Relaxed structures from a DFT study of interstitial Li at the Si core of the basal 90° Shockley partial in SiC (P63mc)

They can include metastable forms and reference structures, such as a clean host or a free molecule. Learned potentials proposed many of the starting structures, and made any amorphous part.

The defect in the dipole's cell (C448LiSi448, charge -1), relaxed in r2SCAN:
897
Lattice="19.5304 -20.1947 -1.4829 17.7455 20.1947 1.5496 0 0 12.3107" pbc="T T T"
C 7.013 -2.983 -0.081
Si 5.336 -2.256 -0.094
C 19.127 -17.961 0.004
Si 20.92 -17.34 -0.01
C 15.73 -15.375 0.024
C 20.999 -15.446 0.007
Si 17.492 -14.774 0.019
Si 22.788 -14.824 0.006
C 17.516 -12.888 0.029
C 22.822 -12.92 0.026
Si 15.745 -12.267 0.031
Si 21.049 -12.283 0.028
Si 26.392 -12.313 0.045
C 10.428 -10.421 0.029
C 15.739 -10.389 0.04
C 21.053 -10.39 0.039
C 26.398 -10.397 0.047
Si 13.962 -9.778 0.041
Si 19.272 -9.756 0.043
Si 24.615 -9.751 0.043
C 8.646 -7.958 0.006
C 24.603 -7.84 0.05
Si 10.418 -7.362 0.039
Si 26.383 -7.188 0.05
C 26.353 -5.281 0.049
Si 6.935 -4.858 -0.03
Si 28.139 -4.613 0.018
C 33.745 -2.801 0.043
C 28.072 -2.69 -0.03
Si 31.994 -2.161 0.04
Si 26.143 -2.095 0.025
C 13.938 -7.9 0.053
C 19.244 -7.862 0.054
C 29.968 -7.818 0.053
Si 15.692 -7.257 0.058
Si 21.015 -7.23 0.053
C 10.409 -5.512 0.061
C 15.637 -5.374 0.076
C 20.956 -5.341 0.063
C 31.795 -5.281 0.06
Si 12.135 -4.821 0.08
Si 17.385 -4.726 0.074
Si 22.725 -4.694 0.06
C 12.08 -2.935 0.124
C 17.267 -2.835 0.088
C 22.602 -2.803 0.067
Si 15.474 -2.218 0.107
Si 20.78 -2.187 0.075
C 15.246 -0.332 0.132
C 20.561 -0.305 0.084
C 25.773 -0.252 0.053
C 32.202 -0.222 0.102
Si 18.761 0.322 0.093
Si 10.318 -2.41 0.154
Si 13.424 0.28 0.186
Li 30.248 -0.739 0.456
C 9.896 -0.576 0.451
C 8.31 -0.561 1.105
Si 7.89 -2.395 1.444
C 2.942 -0.318 1.436
Si 4.767 0.292 1.38
C 4.949 2.184 1.442
Si 6.786 2.768 1.444
C 23.668 -15.47 1.541
Si 7.766 -7.358 1.539
C 7.778 -5.5 1.523
C 4.441 -2.878 1.457
Si 2.719 -2.214 1.468
C 28.423 -0.233 1.452
Si 36.709 0.342 1.546
Si 28.19 2.994 1.546
C 6.828 4.677 1.497
Si 10.429 10.445 1.543
C 15.798 12.315 1.539
C 21.1 12.28 1.537
Si 17.584 12.934 1.536
Si 22.872 12.881 1.537
Si 12.232 12.995 1.544
C 17.644 14.828 1.521
C 22.909 14.759 1.517
Si 14.094 15.492 1.529
Si 19.436 15.452 1.513
C 19.559 17.35 1.487
Si 17.817 18 1.5
Si 18.279 -17.318 1.551
C 18.351 -15.427 1.556
Si 14.854 -14.752 1.565
Si 20.128 -14.804 1.552
C 14.867 -12.876 1.57
C 20.162 -12.907 1.565
C 25.494 -12.945 1.577
Si 13.093 -12.272 1.571
Si 18.393 -12.273 1.571
Si 23.717 -12.295 1.57
C 13.088 -10.405 1.577
C 18.391 -10.387 1.581
C 23.724 -10.393 1.58
Si 11.312 -9.812 1.571
Si 16.614 -9.76 1.583
Si 21.941 -9.754 1.581
Si 27.289 -9.746 1.589
C 11.299 -7.949 1.578
C 16.584 -7.872 1.595
C 21.919 -7.853 1.591
C 27.288 -7.822 1.589
Si 13.05 -7.3 1.593
Si 18.347 -7.241 1.596
Si 23.697 -7.213 1.591
Si 29.07 -7.166 1.589
C 13.014 -5.425 1.615
C 18.285 -5.355 1.609
C 23.649 -5.318 1.598
C 29.061 -5.23 1.582
Si 9.54 -4.922 1.602
Si 14.746 -4.752 1.619
Si 20.044 -4.713 1.605
Si 25.427 -4.656 1.597
Si 30.867 -4.595 1.583
C 14.644 -2.859 1.645
C 19.919 -2.823 1.614
C 25.329 -2.758 1.608
C 30.881 -2.613 1.572
Si 18.115 -2.201 1.625
Si 23.468 -2.159 1.608
Si 34.682 -2.169 1.577
Si 28.8 -2.101 1.586
C 17.905 -0.316 1.634
C 23.213 -0.284 1.626
C 34.913 -0.279 1.566
Si 21.415 0.332 1.622
Si 26.625 0.387 1.591
C 10.511 2.086 1.645
C 15.934 2.204 1.631
C 21.25 2.226 1.604
C 26.486 2.287 1.573
C 31.68 2.419 1.58
Si 12.304 2.771 1.639
Si 17.7 2.837 1.614
Si 22.997 2.862 1.593
Si 33.433 2.95 1.571
C 12.239 4.675 1.597
C 17.614 4.728 1.592
C 22.926 4.75 1.582
C 28.189 4.85 1.563
Si 8.633 5.29 1.56
Si 14.022 5.335 1.592
Si 19.382 5.362 1.584
Si 24.676 5.406 1.577
Si 29.954 5.453 1.57
C 8.64 7.222 1.553
C 13.993 7.244 1.572
C 19.339 7.257 1.57
C 24.647 7.284 1.571
C 29.958 7.322 1.577
Si 12.206 7.87 1.566
Si 17.56 7.88 1.569
Si 22.874 7.882 1.568
Si 28.18 7.912 1.575
C 12.206 9.785 1.552
C 17.55 9.773 1.555
C 22.858 9.758 1.558
Si 15.776 10.412 1.552
Si 21.091 10.391 1.553
Si 26.397 10.371 1.565
C 9.556 -3.091 1.665
Si 12.863 -2.26 1.672
Si 16.099 0.31 1.659
C 12.572 -0.377 1.753
Si 31.561 0.592 1.763
Si 10.705 0.185 1.888
Si 7.496 0.206 2.753
Si 29.394 0.568 2.822
C 5.625 -0.361 2.889
Si 6.935 -4.858 3.048
C 7.013 -2.983 2.997
Si 5.336 -2.256 2.984
Si 2.089 0.323 2.987
C 7.691 2.105 2.973
C 2.258 2.215 3.007
Si 4.069 2.828 2.991
Si 5.939 5.334 3.038
Si 22.072 15.418 3.048
C 16.903 17.368 3.044
C 19.131 -17.963 3.086
Si 20.922 -17.341 3.071
C 15.706 -15.412 3.099
C 21 -15.447 3.087
Si 17.478 -14.793 3.097
Si 22.788 -14.824 3.086
C 17.508 -12.9 3.106
C 22.822 -12.92 3.105
Si 15.743 -12.269 3.112
Si 21.049 -12.283 3.107
Si 26.393 -12.313 3.123
C 10.428 -10.422 3.106
C 15.738 -10.391 3.12
C 21.053 -10.39 3.119
C 26.398 -10.397 3.126
Si 13.962 -9.779 3.119
Si 19.272 -9.756 3.122
Si 24.616 -9.75 3.122
C 8.646 -7.958 3.083
C 13.938 -7.9 3.13
C 19.244 -7.862 3.133
C 24.604 -7.839 3.128
C 29.968 -7.817 3.129
Si 10.418 -7.362 3.116
Si 15.692 -7.258 3.136
Si 21.015 -7.23 3.132
Si 26.385 -7.187 3.131
C 10.409 -5.512 3.139
C 20.956 -5.342 3.142
C 26.356 -5.28 3.137
C 31.794 -5.278 3.107
Si 22.724 -4.694 3.14
Si 28.144 -4.613 3.146
C 22.6 -2.805 3.146
C 33.727 -2.796 3.1
Si 31.954 -2.098 3.118
Si 34.124 0.365 3.131
C 23.882 2.248 3.13
C 34.251 2.261 3.109
C 29.061 2.386 3.061
Si 9.548 2.694 3.138
Si 20.359 2.847 3.14
Si 25.607 2.912 3.118
Si 30.804 3.009 3.116
C 9.532 4.628 3.116
C 14.935 4.713 3.135
C 20.276 4.735 3.124
C 25.563 4.792 3.106
C 30.831 4.86 3.118
Si 11.324 5.3 3.127
Si 16.711 5.355 3.127
Si 22.036 5.371 3.117
Si 27.312 5.443 3.106
C 11.313 7.225 3.107
C 16.671 7.255 3.11
C 21.997 7.26 3.107
C 27.3 7.311 3.111
Si 9.534 7.87 3.093
Si 14.886 7.878 3.108
Si 20.223 7.879 3.106
Si 25.524 7.896 3.108
C 9.537 9.792 3.082
C 14.881 9.779 3.093
C 20.208 9.765 3.094
C 25.512 9.762 3.103
Si 13.103 10.427 3.088
Si 18.44 10.403 3.091
Si 23.74 10.376 3.095
C 13.123 12.342 3.077
C 18.457 12.3 3.076
C 23.739 12.252 3.08
Si 20.235 12.915 3.073
Si 14.918 12.952 3.076
C 14.973 14.849 3.065
C 20.29 14.806 3.055
Si 16.779 15.47 3.059
C 15.637 -5.374 3.154
Si 12.135 -4.821 3.158
Si 17.384 -4.726 3.151
C 12.08 -2.935 3.202
C 17.266 -2.835 3.165
C 28.076 -2.687 3.18
Si 10.318 -2.41 3.232
Si 15.474 -2.218 3.184
Si 20.779 -2.188 3.151
Si 26.18 -2.096 3.175
C 15.245 -0.332 3.209
C 20.554 -0.307 3.153
C 25.908 -0.229 3.196
C 32.383 -0.239 3.181
Si 18.759 0.322 3.166
Si 24.073 0.359 3.165
C 13.243 2.173 3.189
C 18.601 2.216 3.153
Si 15.018 2.82 3.167
Si 13.423 0.28 3.263
C 9.896 -0.576 3.529
C 8.31 -0.561 4.183
C 4.441 -2.878 4.535
Si 7.89 -2.395 4.522
Si 2.719 -2.214 4.546
C 2.943 -0.318 4.516
C 29.691 -0.196 4.521
Si 4.768 0.292 4.458
C 4.949 2.184 4.521
Si 6.786 2.768 4.522
Si 18.263 -17.327 4.625
C 23.668 -15.47 4.62
C 18.343 -15.436 4.633
Si 14.839 -14.775 4.64
Si 20.122 -14.809 4.629
C 14.862 -12.89 4.646
C 20.158 -12.91 4.643
Si 13.093 -12.273 4.649
Si 18.389 -12.279 4.647
Si 23.717 -12.294 4.648
Si 11.312 -9.813 4.648
Si 7.766 -7.358 4.617
C 7.778 -5.5 4.601
Si 34.676 -2.174 4.646
Si 29.203 -2.034 4.629
Si 36.721 0.338 4.637
C 31.614 2.291 4.643
Si 33.385 2.894 4.647
Si 28.19 2.968 4.627
C 6.828 4.677 4.575
C 28.194 4.839 4.634
Si 8.633 5.29 4.638
Si 24.677 5.403 4.647
C 8.64 7.222 4.631
C 13.993 7.244 4.65
C 19.339 7.257 4.647
C 24.648 7.282 4.643
Si 12.206 7.87 4.643
Si 17.56 7.88 4.646
Si 22.875 7.881 4.644
C 12.206 9.785 4.628
C 17.55 9.773 4.632
C 22.858 9.757 4.635
Si 10.429 10.446 4.62
Si 15.776 10.413 4.629
Si 21.091 10.391 4.63
Si 26.397 10.37 4.643
C 15.799 12.315 4.615
C 21.1 12.279 4.615
Si 17.584 12.933 4.612
Si 22.872 12.88 4.615
Si 12.231 12.998 4.606
C 17.645 14.826 4.598
C 22.909 14.759 4.594
Si 14.089 15.503 4.597
Si 19.437 15.451 4.59
C 19.561 17.349 4.565
Si 17.82 18 4.578
C 18.027 19.896 4.566
C 25.494 -12.945 4.655
C 13.089 -10.405 4.655
C 18.39 -10.391 4.658
C 23.725 -10.391 4.659
Si 16.614 -9.761 4.661
Si 21.941 -9.754 4.659
Si 27.29 -9.745 4.667
C 11.299 -7.949 4.656
C 16.584 -7.873 4.673
C 21.92 -7.853 4.669
C 27.292 -7.821 4.668
Si 13.05 -7.3 4.671
Si 18.346 -7.241 4.674
Si 23.698 -7.211 4.669
Si 29.076 -7.169 4.672
C 13.014 -5.425 4.693
C 18.285 -5.355 4.687
C 23.648 -5.318 4.677
C 29.088 -5.244 4.669
Si 9.54 -4.922 4.679
Si 14.746 -4.752 4.697
Si 20.043 -4.713 4.683
Si 25.424 -4.649 4.68
Si 30.919 -4.646 4.662
C 9.556 -3.091 4.742
C 14.644 -2.859 4.723
C 19.918 -2.822 4.69
C 25.31 -2.759 4.696
C 31 -2.751 4.653
Si 12.863 -2.26 4.75
Si 18.115 -2.2 4.702
Si 23.461 -2.157 4.689
C 17.904 -0.316 4.709
C 23.195 -0.284 4.682
C 34.94 -0.284 4.664
Si 16.098 0.31 4.736
Si 21.407 0.333 4.684
Si 31.471 0.391 4.674
C 10.511 2.086 4.723
C 15.934 2.204 4.708
C 21.249 2.226 4.676
C 26.45 2.361 4.668
Si 12.304 2.771 4.716
Si 17.699 2.838 4.69
Si 22.997 2.864 4.669
C 12.239 4.675 4.675
C 17.614 4.728 4.668
C 22.925 4.752 4.655
Si 14.022 5.335 4.67
Si 19.382 5.362 4.661
Si 29.951 5.454 4.657
C 29.957 7.323 4.659
Si 28.18 7.912 4.652
C 12.573 -0.377 4.831
Si 26.643 0.492 4.832
Si 10.705 0.185 4.966
Si 7.496 0.206 5.831
C 5.625 -0.361 5.968
Si 20.915 -17.343 6.147
Si 6.934 -4.858 6.126
C 7.013 -2.983 6.075
Si 5.336 -2.256 6.062
Si 2.091 0.322 6.07
Si 28.755 0.514 6.091
C 7.691 2.105 6.051
C 2.258 2.214 6.086
Si 4.069 2.827 6.07
Si 5.939 5.334 6.117
C 13.121 12.344 6.148
C 20.29 14.805 6.132
C 14.971 14.85 6.137
Si 22.071 15.418 6.125
Si 16.777 15.469 6.133
C 16.901 17.365 6.118
C 19.12 -17.966 6.161
C 15.702 -15.419 6.176
C 20.996 -15.449 6.163
Si 17.472 -14.798 6.173
Si 22.786 -14.826 6.162
C 17.506 -12.904 6.183
C 22.821 -12.921 6.182
Si 15.74 -12.274 6.187
Si 21.047 -12.284 6.184
Si 26.393 -12.312 6.2
C 10.429 -10.423 6.183
C 15.737 -10.394 6.196
C 21.052 -10.391 6.196
C 26.4 -10.396 6.203
Si 13.962 -9.779 6.196
Si 19.272 -9.758 6.198
Si 24.619 -9.746 6.199
C 8.646 -7.959 6.161
C 13.938 -7.9 6.208
C 19.244 -7.863 6.21
C 24.611 -7.831 6.206
C 29.972 -7.825 6.209
Si 10.418 -7.363 6.194
Si 15.692 -7.257 6.214
Si 21.015 -7.23 6.21
Si 26.395 -7.173 6.207
C 10.409 -5.512 6.216
C 15.637 -5.374 6.231
C 20.955 -5.341 6.219
C 26.376 -5.255 6.21
C 31.81 -5.312 6.199
Si 12.135 -4.821 6.236
Si 17.384 -4.726 6.229
Si 22.723 -4.692 6.217
Si 28.172 -4.557 6.199
C 17.266 -2.834 6.242
C 22.595 -2.803 6.224
C 33.743 -2.805 6.186
C 28.168 -2.579 6.185
Si 20.776 -2.185 6.228
Si 26.191 -2.052 6.226
Si 31.97 -2.14 6.195
C 20.552 -0.304 6.226
C 32.28 -0.258 6.204
Si 18.757 0.322 6.241
Si 24.003 0.358 6.24
Si 34.065 0.356 6.188
C 18.6 2.216 6.229
C 34.228 2.247 6.183
C 23.861 2.253 6.209
C 29.024 2.377 6.161
Si 9.549 2.694 6.216
Si 15.018 2.82 6.244
Si 20.357 2.847 6.215
Si 25.58 2.944 6.203
Si 30.77 2.935 6.184
C 9.533 4.628 6.194
C 14.936 4.713 6.213
C 20.276 4.736 6.2
C 25.552 4.816 6.19
C 30.822 4.816 6.189
Si 11.324 5.3 6.205
Si 16.711 5.355 6.205
Si 22.036 5.373 6.194
Si 27.311 5.439 6.179
C 11.313 7.225 6.184
C 16.671 7.255 6.188
C 21.997 7.262 6.184
C 27.3 7.31 6.186
Si 9.534 7.87 6.17
Si 14.886 7.878 6.186
Si 20.223 7.879 6.183
Si 25.524 7.895 6.183
C 9.538 9.792 6.159
C 14.881 9.779 6.17
C 20.208 9.765 6.171
C 25.512 9.761 6.18
Si 13.103 10.428 6.163
Si 18.439 10.403 6.168
Si 23.74 10.376 6.173
C 18.457 12.3 6.154
C 23.739 12.252 6.158
Si 20.235 12.915 6.15
Si 14.916 12.954 6.15
C 12.08 -2.935 6.28
Si 10.318 -2.41 6.309
Si 15.474 -2.217 6.261
C 15.246 -0.332 6.286
C 25.732 -0.234 6.274
Si 13.424 0.28 6.341
C 13.243 2.173 6.266
C 9.896 -0.576 6.607
C 8.31 -0.561 7.26
Si 4.768 0.292 7.538
C 4.44 -2.878 7.613
Si 7.89 -2.395 7.6
Si 2.718 -2.215 7.624
C 2.942 -0.319 7.597
C 29.672 -0.192 7.647
C 4.949 2.183 7.599
Si 6.786 2.768 7.6
C 19.56 17.348 7.642
Si 18.258 -17.328 7.701
C 23.667 -15.471 7.696
C 18.34 -15.437 7.71
Si 14.841 -14.773 7.716
Si 20.12 -14.809 7.705
C 14.864 -12.889 7.724
C 20.157 -12.911 7.72
C 25.493 -12.945 7.732
Si 13.094 -12.274 7.723
Si 18.388 -12.279 7.723
Si 23.717 -12.293 7.725
C 13.089 -10.406 7.731
C 18.389 -10.391 7.735
C 23.726 -10.389 7.735
Si 11.312 -9.813 7.725
Si 16.613 -9.762 7.737
Si 21.942 -9.753 7.736
Si 27.291 -9.744 7.744
C 11.299 -7.95 7.733
C 16.583 -7.873 7.75
C 21.922 -7.852 7.746
C 27.294 -7.818 7.744
Si 7.766 -7.358 7.694
Si 13.05 -7.3 7.748
Si 23.7 -7.208 7.746
Si 29.076 -7.164 7.743
C 7.778 -5.5 7.679
C 29.088 -5.231 7.736
Si 30.921 -4.651 7.738
Si 25.432 -4.642 7.749
C 31.005 -2.758 7.732
Si 34.674 -2.179 7.724
Si 29.208 -2.021 7.709
C 34.9 -0.286 7.728
Si 36.699 0.337 7.708
Si 31.419 0.387 7.722
C 31.607 2.278 7.721
C 26.431 2.377 7.739
Si 22.986 2.868 7.745
Si 33.371 2.886 7.721
Si 28.17 2.985 7.707
C 6.828 4.677 7.653
C 17.614 4.728 7.746
C 22.921 4.756 7.734
C 28.187 4.852 7.719
Si 8.633 5.29 7.715
Si 14.023 5.335 7.748
Si 19.383 5.362 7.739
Si 24.669 5.418 7.727
Si 29.952 5.442 7.727
C 8.64 7.222 7.708
C 13.994 7.244 7.727
C 19.34 7.257 7.725
C 24.644 7.293 7.723
C 29.958 7.317 7.734
Si 12.207 7.87 7.721
Si 17.561 7.88 7.724
Si 22.872 7.885 7.722
Si 28.181 7.91 7.727
C 12.208 9.784 7.705
C 17.55 9.773 7.71
C 22.856 9.76 7.713
Si 10.43 10.443 7.699
Si 15.776 10.412 7.706
Si 21.09 10.392 7.708
Si 26.397 10.369 7.72
C 15.797 12.316 7.692
C 21.099 12.28 7.693
Si 17.583 12.934 7.69
Si 22.871 12.881 7.692
Si 12.239 12.983 7.691
C 17.643 14.827 7.675
C 22.908 14.759 7.672
Si 14.097 15.493 7.678
Si 19.436 15.451 7.667
Si 17.817 17.998 7.655
C 18.033 19.893 7.653
Si 18.346 -7.24 7.751
C 13.014 -5.425 7.771
C 18.284 -5.354 7.764
C 23.652 -5.314 7.752
Si 9.54 -4.922 7.757
Si 14.746 -4.752 7.775
Si 20.042 -4.712 7.76
C 9.556 -3.091 7.82
C 14.645 -2.858 7.801
C 19.916 -2.821 7.767
C 25.325 -2.756 7.754
Si 12.863 -2.26 7.827
Si 18.114 -2.199 7.78
Si 23.463 -2.151 7.759
C 17.905 -0.315 7.787
C 23.156 -0.285 7.768
Si 16.099 0.31 7.813
Si 21.388 0.333 7.769
Si 26.65 0.491 7.783
C 10.512 2.086 7.801
C 15.934 2.204 7.786
C 21.239 2.228 7.756
Si 12.305 2.771 7.794
Si 17.7 2.838 7.768
C 12.239 4.675 7.752
C 12.573 -0.377 7.908
Si 10.705 0.185 8.043
Si 7.497 0.205 8.909
C 5.627 -0.362 9.045
Si 5.336 -2.256 9.139
Si 2.081 0.322 9.146
C 7.692 2.104 9.128
Si 4.066 2.827 9.147
C 19.12 -17.964 9.236
Si 20.915 -17.343 9.223
C 20.996 -15.449 9.239
Si 22.786 -14.825 9.239
C 8.646 -7.958 9.239
Si 6.935 -4.858 9.203
C 7.013 -2.984 9.152
Si 28.77 0.513 9.173
C 2.254 2.214 9.162
C 29.028 2.388 9.243
Si 5.938 5.334 9.194
Si 9.534 7.869 9.248
C 9.537 9.79 9.237
C 14.883 9.777 9.248
C 20.207 9.765 9.249
Si 13.105 10.423 9.243
Si 18.439 10.404 9.247
C 13.126 12.334 9.232
C 18.456 12.301 9.232
C 23.738 12.253 9.236
Si 20.234 12.916 9.229
Si 14.918 12.951 9.23
C 14.974 14.847 9.22
C 20.289 14.806 9.21
Si 22.071 15.418 9.203
Si 16.778 15.469 9.213
C 16.901 17.366 9.198
C 15.703 -15.415 9.255
Si 17.475 -14.794 9.252
C 17.507 -12.901 9.262
C 22.821 -12.921 9.259
Si 15.741 -12.271 9.263
Si 21.048 -12.284 9.26
Si 26.393 -12.312 9.277
C 10.428 -10.422 9.262
C 15.738 -10.392 9.273
C 21.052 -10.39 9.272
C 26.399 -10.397 9.28
Si 13.962 -9.779 9.273
Si 19.272 -9.756 9.274
Si 24.618 -9.747 9.276
C 13.938 -7.9 9.285
C 19.244 -7.862 9.286
C 24.61 -7.832 9.283
C 29.971 -7.825 9.282
Si 10.418 -7.363 9.272
Si 15.692 -7.257 9.291
Si 21.015 -7.23 9.286
Si 26.394 -7.176 9.283
C 10.409 -5.512 9.294
C 15.637 -5.374 9.309
C 20.954 -5.341 9.295
C 26.374 -5.26 9.284
C 31.81 -5.314 9.279
Si 12.135 -4.821 9.313
Si 17.384 -4.726 9.307
Si 22.722 -4.693 9.292
Si 28.169 -4.569 9.268
C 17.267 -2.834 9.321
C 22.592 -2.805 9.295
C 33.739 -2.805 9.268
C 28.158 -2.597 9.251
Si 15.475 -2.217 9.34
Si 20.775 -2.185 9.304
Si 26.183 -2.059 9.284
Si 31.967 -2.139 9.266
C 20.544 -0.304 9.313
C 32.259 -0.256 9.276
C 25.764 -0.236 9.31
Si 18.754 0.323 9.324
Si 24.011 0.356 9.296
Si 34.046 0.356 9.263
C 13.244 2.173 9.344
C 18.598 2.216 9.309
C 34.222 2.246 9.26
C 23.856 2.253 9.284
Si 9.549 2.694 9.293
Si 15.019 2.82 9.323
Si 20.355 2.848 9.296
Si 30.771 2.941 9.253
Si 25.567 2.958 9.262
C 9.533 4.629 9.272
C 14.936 4.713 9.291
C 20.276 4.736 9.28
C 25.546 4.828 9.266
C 30.825 4.82 9.266
Si 11.324 5.301 9.283
Si 16.712 5.354 9.283
Si 22.036 5.374 9.274
Si 27.303 5.457 9.253
C 11.314 7.225 9.262
C 16.672 7.254 9.266
C 21.998 7.263 9.264
C 27.297 7.321 9.264
Si 14.887 7.877 9.264
Si 20.223 7.879 9.262
Si 25.521 7.899 9.264
C 25.51 9.764 9.26
Si 23.738 10.377 9.251
C 12.08 -2.935 9.357
Si 10.318 -2.41 9.387
C 15.248 -0.332 9.365
Si 13.425 0.28 9.419
C 9.896 -0.576 9.684
C 8.311 -0.561 10.338
Si 4.767 0.292 10.613
C 4.44 -2.878 10.69
Si 7.891 -2.395 10.677
Si 2.718 -2.214 10.701
C 2.942 -0.318 10.67
C 4.949 2.183 10.676
Si 6.786 2.768 10.677
C 6.828 4.677 10.73
C 22.908 14.759 10.75
Si 19.435 15.452 10.746
C 19.557 17.35 10.721
Si 17.814 17.999 10.733
C 18.014 19.894 10.728
Si 18.269 -17.323 10.778
C 23.668 -15.47 10.774
C 18.347 -15.431 10.787
Si 14.847 -14.763 10.795
Si 20.125 -14.807 10.782
C 14.864 -12.882 10.802
C 20.16 -12.909 10.797
C 25.493 -12.945 10.81
Si 13.094 -12.27 10.801
Si 18.392 -12.273 10.8
Si 23.717 -12.294 10.802
C 13.089 -10.404 10.81
C 18.391 -10.387 10.811
C 23.724 -10.391 10.811
Si 11.312 -9.812 10.804
Si 16.614 -9.76 10.814
Si 21.94 -9.754 10.813
Si 27.29 -9.746 10.821
C 11.299 -7.949 10.811
C 16.584 -7.872 10.827
C 21.919 -7.854 10.822
C 27.291 -7.822 10.822
Si 7.766 -7.358 10.772
Si 13.05 -7.3 10.826
Si 18.347 -7.24 10.828
Si 23.696 -7.213 10.822
Si 29.075 -7.172 10.816
C 7.778 -5.5 10.756
C 13.014 -5.425 10.848
C 18.285 -5.354 10.842
C 23.645 -5.32 10.828
C 29.086 -5.247 10.807
Si 9.54 -4.922 10.834
Si 20.044 -4.712 10.838
Si 25.421 -4.655 10.819
Si 30.916 -4.655 10.814
C 19.92 -2.821 10.847
C 25.302 -2.77 10.81
C 31 -2.757 10.812
Si 23.456 -2.156 10.828
Si 34.672 -2.174 10.799
Si 29.179 -2.071 10.769
C 23.174 -0.284 10.842
C 34.874 -0.28 10.814
C 29.671 -0.216 10.785
Si 21.397 0.334 10.847
Si 36.688 0.34 10.788
Si 31.428 0.411 10.796
Si 26.627 0.531 10.811
C 21.243 2.228 10.836
C 31.607 2.289 10.8
C 26.427 2.4 10.793
Si 17.7 2.837 10.847
Si 22.991 2.865 10.825
Si 33.377 2.893 10.798
Si 28.167 3.031 10.761
C 12.239 4.675 10.83
C 17.614 4.728 10.825
C 22.924 4.753 10.815
C 28.187 4.878 10.791
Si 8.633 5.29 10.793
Si 14.023 5.335 10.825
Si 19.382 5.362 10.818
Si 24.674 5.41 10.812
Si 29.956 5.454 10.8
C 8.64 7.222 10.786
C 13.993 7.244 10.805
C 19.34 7.257 10.803
C 24.647 7.287 10.807
C 29.959 7.323 10.81
Si 12.207 7.87 10.799
Si 17.561 7.88 10.802
Si 22.874 7.883 10.802
Si 28.18 7.912 10.806
C 12.208 9.784 10.785
C 17.55 9.773 10.788
C 22.857 9.759 10.791
Si 10.429 10.442 10.774
Si 15.776 10.412 10.785
Si 21.091 10.391 10.786
Si 26.397 10.371 10.798
C 15.797 12.315 10.773
C 21.099 12.28 10.77
Si 17.583 12.934 10.769
Si 22.871 12.881 10.77
Si 12.238 12.981 10.769
C 17.643 14.828 10.755
Si 14.096 15.492 10.757
Si 14.746 -4.752 10.852
C 9.556 -3.091 10.898
C 14.645 -2.859 10.878
Si 12.863 -2.26 10.905
Si 18.116 -2.2 10.859
C 17.906 -0.315 10.87
Si 16.099 0.31 10.894
C 10.512 2.086 10.878
C 15.934 2.204 10.865
Si 12.305 2.771 10.872
C 12.573 -0.377 10.986
Si 10.705 0.185 11.121
Si 7.496 0.206 11.986
Si 28.599 0.633 12.038
C 5.626 -0.361 12.122
Si 2.086 0.323 12.219
C 7.691 2.105 12.205
C 2.256 2.215 12.238
Si 4.067 2.827 12.224
C 34.232 2.259 12.339
C 29.031 2.413 12.307
Si 30.79 2.959 12.335
C 9.533 4.628 12.349
C 30.826 4.831 12.341
Si 5.938 5.334 12.271
Si 27.307 5.45 12.339
C 11.313 7.225 12.34
C 16.671 7.255 12.343
C 21.997 7.261 12.342
C 27.298 7.316 12.345
Si 9.534 7.87 12.326
Si 14.886 7.878 12.341
Si 20.223 7.879 12.34
Si 25.523 7.898 12.343
C 9.538 9.792 12.315
C 14.881 9.779 12.327
C 20.208 9.765 12.327
C 25.511 9.764 12.338
Si 13.103 10.427 12.324
Si 18.439 10.403 12.324
Si 23.739 10.377 12.328
C 13.121 12.343 12.316
C 18.457 12.3 12.31
C 23.739 12.253 12.313
Si 20.235 12.916 12.306
Si 14.917 12.952 12.31
C 14.971 14.849 12.301
C 20.29 14.806 12.288
Si 22.071 15.418 12.281
Si 16.776 15.47 12.293
C 16.896 17.369 12.279
Si 24.02 0.35 12.373
Si 34.037 0.372 12.363
C 13.243 2.173 12.422
C 18.601 2.216 12.388
C 23.87 2.248 12.366
Si 9.549 2.694 12.371
Si 15.018 2.82 12.401
Si 20.358 2.847 12.375
Si 25.594 2.924 12.353
C 14.935 4.713 12.369
C 20.276 4.735 12.359
C 25.558 4.802 12.355
Si 11.324 5.3 12.36
Si 16.711 5.355 12.361
Si 22.037 5.371 12.353
C 18.023 19.895 13.797
